Computed values

harmonic transition-state theory on r2SCAN+rVV10//rev-vdW-DF2 predicts that the reaction Ru(EtCp)2* + O* → Ru(cyclo[C(CHCH3)CHCHCHCH])(EtCp)* + OH* on Ru(10-11) (remark: the same calculation in rev-vdW-DF2 missed its lab check on barriers; a lower path, on which other bonds change too, may exist; the barrier may be too low, as DFT didn't follow the whole path) has a 200 °C forward rate constant per site at unit coverages, log10(k/s⁻¹) of -2.6, a 300 °C forward rate constant per site at unit coverages, log10(k/s⁻¹) of 0.2, a 400 °C forward rate constant per site at unit coverages, log10(k/s⁻¹) of 2.1 and a log10 of the reverse rate coefficient in s⁻¹ per surface site at 300 °C, for unit coverages of the reacting species of -22.4.